First-principles data

[ωB97M-V//PBE0-D3(BJ)] gas-phase reaction AlH2F → AlH2 + F (remark: not checked against measurements): enthalpy change for the reaction at 298 K = 664.6 kJ/mol
[PBE0-D3(BJ)] gas-phase reaction Ga(OEt)3 + H2S → Ga(OEt)2(SH) + EtOH (remark: not checked against measurements): ΔH(298 K) of reaction = -39.8 kJ/mol, reaction entropy at a temperature of 298 K and a pressure of 1 bar = 30 J/(mol K)
[PBE0-D3(BJ)] gas-phase reaction Mo(NEtMe)6 + NH3 → Mo(NH2)(NEtMe)5 + HNEtMe (remark: not checked against measurements): ΔH(298 K) of reaction = -1.3 kJ/mol, reaction entropy at a temperature of 298 K and a pressure of 1 bar = 55 J/(mol K)
[ωB97M-V//PBE0-D3(BJ)] the gas-phase reaction IrBr3 + SiH4 → IrHBr2 + SiH3Br (remark: not checked against measurements; a ground state's spin is unsure): ΔH(298 K) of reaction = -80.5 kJ/mol, ΔG (298 K, 1 bar) = -85 kJ/mol, ΔG (500 K, 1 bar) = -90 kJ/mol, ΔG (700 K, 1 bar) = -95 kJ/mol
[ωB97M(2)//PBE0-D3(BJ)] gas-phase reaction Al(CH3CH(CH2)CH3)2Br → Al(CH3CH(CH2)CH3)(CH3)Br + CH3CHCH2 (remark: not checked against measurements): enthalpy change for the reaction at 298 K = 82.0 kJ/mol
[ωB97M(2)//PBE0-D3(BJ)] gas-phase reaction TiCp2Me2 + NH3 → TiCpMe2(NH2) + CpH (remark: not checked against measurements): ΔH(298 K) of reaction = 89.3 kJ/mol
[ωB97M(2)//PBE0-D3(BJ)] gas-phase reaction Se(iBu)2 → SeH(iBu) + Me2C=CH2 (remark: not checked against measurements): ΔH(298 K) of reaction = 78.6 kJ/mol
[r2SCAN-D4//ωB97X-D3(BJ)] the gas-phase oxidative addition Ir(acac)(CO) + N2H4 → Ir(acac)(NH2)2(CO), acac: acetylacetonate (remark: the same calculation in ωB97M-V missed its lab check on transition metals' reaction enthalpies): molar reaction enthalpy ΔrH at T = 298 K = -242.1 kJ/mol
[ωB97M-V//PBE0-D3(BJ)] gas-phase reaction SnMe(NMe2)3 + H2O → Sn(NMe2)3(OH) + CH4 (remark: not checked against measurements): ΔH(298 K) of reaction = -42.9 kJ/mol, ΔG (298 K, 1 bar) = -42 kJ/mol, ΔG (500 K, 1 bar) = -42 kJ/mol, ΔG (700 K, 1 bar) = -42 kJ/mol
[ωB97M-V//ωB97X-D3(BJ)] gas-phase abstraction MoHCp(CO)3 + OH → MoCp(CO)3 + H2O (remark: this method missed its lab check on transition metals' reaction enthalpies): molar reaction enthalpy ΔrH at T = 298 K = -205.6 kJ/mol, ΔGr at 1 bar and 100 °C = -213.0 kJ/mol, ΔGr at 1 bar and 200 °C = -214.6 kJ/mol, ΔGr at 1 bar and 300 °C = -216.0 kJ/mol, ΔGr at 1 bar and 400 °C = -217.2 kJ/mol
[PBE0-D3(BJ)//ωB97X-D3(BJ)] gas-phase activation of H2O by Rh(Me-amd)(CO) to give the oxidative addition product RhH(Me-amd)(OH)(CO), Me-amd: N,N'-dimethylacetamidinate (remark: the same calculation in ωB97M-V missed its lab check on transition metals' reaction enthalpies): molar reaction enthalpy ΔrH at T = 298 K = -32.5 kJ/mol
[ωB97M-V//ωB97X-D3(BJ)] protonolysis reaction MoF5(g) + HI(g) → MoF4I(g) + HF(g) (remark: this method missed its lab check on transition metals' reaction enthalpies): molar reaction enthalpy ΔrH at T = 298 K = -0.2 kJ/mol, ΔGr at 1 bar and 100 °C = 3.4 kJ/mol, ΔGr at 1 bar and 200 °C = 4.1 kJ/mol, ΔGr at 1 bar and 300 °C = 4.6 kJ/mol, ΔGr at 1 bar and 400 °C = 5.1 kJ/mol
[CCSD(T)//ωB97X-D3(BJ)] RhCl3 + HI → RhHCl3I (gas phase, oxidative addition) (remark: the same calculation in ωB97M-V missed its lab check on transition metals' reaction enthalpies; a ground state's spin is unsure; a species has a lower, rearranged form): molar reaction enthalpy ΔrH at T = 298 K = -29.1 kJ/mol
[PBE0-D3(BJ)//ωB97X-D3(BJ)] gas-phase abstraction Al(CH3CH(CH3)O)(CH3)2 + CH3 → Al(CH3CH(CH2)O)(CH3)2 + CH4: molar reaction enthalpy ΔrH at T = 298 K = -12.0 kJ/mol
[PW6B95-D3(BJ)//ωB97X-D3(BJ)] the gas-phase reaction HfCpCl3 + cyclo[NHSiH2NHSiH2] → Hf(cyclo[NSiH2NHSiH2])Cl3 + CpH, second reactant: a molecular model of a silazane ring of two Si; surface modeled: silicon nitride (remark: not checked against measurements; a structure keeps a stray imaginary mode): molar reaction enthalpy ΔrH at T = 298 K = 70.9 kJ/mol
[PBE0-D3(BJ)] the gas-phase reaction cyclo[CH2CH2CH2CH2CHCH] → cyclo[CH2CH2CH2CHCHCH] + H (remark: not checked against measurements): enthalpy change for the reaction at 298 K = 330.3 kJ/mol, entropy change on reaction at a temperature of 298 K and a pressure of 1 bar = 120 J/(mol K)
[PBE0-D3(BJ)] gas-phase reaction SiH2(NEt2)2 → SiH(NEt2) + HNEt2 (remark: not checked against measurements): ΔH(298 K) of reaction = 208.2 kJ/mol, reaction entropy at a temperature of 298 K and a pressure of 1 bar = 181 J/(mol K)
[rev-vdW-DF2//PBE0-D3(BJ)] the gas-phase reaction Zr(CH3)2Cp2 → Zr(CH2)Cp2 + CH4 (remark: not checked against measurements): enthalpy change for the reaction at 298 K = 137.4 kJ/mol
[ωB97M-V//ωB97X-D3(BJ)] gas-phase reaction Hf(CH3O)3Cp + HOSiH2OSiH2OH → Hf(OSiH2OSiH2OH)(CH3O)3 + CpH, second reactant: a molecular model of a pair of neighbouring silanols; surface modeled: silica (remark: not checked against measurements; the new group bends back onto the metal, which a surface may not allow): molar reaction enthalpy ΔrH at T = 298 K = -52.1 kJ/mol, ΔGr at 1 bar and 100 °C = -39.6 kJ/mol, ΔGr at 1 bar and 200 °C = -36.6 kJ/mol, ΔGr at 1 bar and 300 °C = -33.4 kJ/mol, ΔGr at 1 bar and 400 °C = -30.3 kJ/mol
[ωB97M(2)//PBE0-D3(BJ)] gas-phase reaction Al(CH3CH(CH3)O)(CH3)2 → Al(CH3CHO)(CH3)2 + CH3 (remark: not checked against measurements): enthalpy change for the reaction at 298 K = 363.4 kJ/mol
[r2SCAN-D4//ωB97X-D3(BJ)] gas-phase oxygen transfer Ru(chd)(CO)2 + N2O → RuO(chd)(CO)2 + N2, chd: 1,3-cyclohexadiene (remark: the same calculation in ωB97M-V missed its lab check on transition metals' reaction enthalpies; a species has a lower, rearranged form): molar reaction enthalpy ΔrH at T = 298 K = -118.9 kJ/mol
[optB88-vdW//PBE0-D3(BJ)] gas-phase reaction Al(N(CH3)2)I2 → AlI2 + N(CH3)2 (remark: not checked against measurements): enthalpy change for the reaction at 298 K = 345.4 kJ/mol
[ωB97M(2)//PBE0-D3(BJ)] gas-phase reaction Mo(O)HBr2 → MoOBr + HBr (remark: not checked against measurements): ΔH(298 K) of reaction = 258.3 kJ/mol
[ωB97M-V//PBE0-D3(BJ)] gas-phase reaction CH3CHCCCH2 → CH2CHCCCH2 + H: enthalpy change for the reaction at 298 K = 323.7 kJ/mol
[r2SCAN-D4//PBE0-D3(BJ)] gas-phase reaction Mn(iPr-amd)2 + HF → MnF(iPr-amd) + HiPr-amd, iPr-amd: N,N'-diisopropylacetamidinato (remark: not checked against measurements): ΔH(298 K) of reaction = -5.4 kJ/mol
[r2SCAN-D4//PBE0-D3(BJ)] gas-phase reaction GeCl4 + NH3 → GeCl3(NH2) + HCl (remark: not checked against measurements): ΔH(298 K) of reaction = 38.1 kJ/mol
[ωB97M(2)//PBE0-D3(BJ)] gas-phase reaction SiI3OH → SiI2OH + I (remark: not checked against measurements): enthalpy change for the reaction at 298 K = 292.8 kJ/mol
[PBE0-D3(BJ)] gas-phase reaction IrF3 + SiH4 → IrHF2 + SiH3F (remark: not checked against measurements): ΔH(298 K) of reaction = -211.5 kJ/mol, reaction entropy at a temperature of 298 K and a pressure of 1 bar = 7 J/(mol K)
[ωB97M-V//ωB97X-D3(BJ)] the gas-phase insertion SiH2Cl2 + SiH2 → SiH3SiHCl2: molar reaction enthalpy ΔrH at T = 298 K = -217.8 kJ/mol, ΔGr at 1 bar and 100 °C = -164.4 kJ/mol, ΔGr at 1 bar and 200 °C = -149.8 kJ/mol, ΔGr at 1 bar and 300 °C = -135.4 kJ/mol, ΔGr at 1 bar and 400 °C = -121.1 kJ/mol
[ωB97M-V//PBE0-D3(BJ)] gas-phase reaction Al(CH3)2I → Al(CH3) + CH3I (remark: not checked against measurements): enthalpy change for the reaction at 298 K = 311.7 kJ/mol
[r2SCAN-D4//PBE0-D3(BJ)] gas-phase reaction Al(iPr-amd)I2 → Al(iPr-amd)I + I, iPr-amd: N,N'-diisopropylacetamidinate (remark: not checked against measurements): enthalpy change for the reaction at 298 K = 351.2 kJ/mol
[PBE0-D3(BJ)//ωB97X-D3(BJ)] insertion reaction NbBr5 + SiF2 → Nb(SiBrF2)Br4 in the gas phase (remark: the same calculation in ωB97M-V missed its lab check on transition metals' reaction enthalpies): molar reaction enthalpy ΔrH at T = 298 K = -146.2 kJ/mol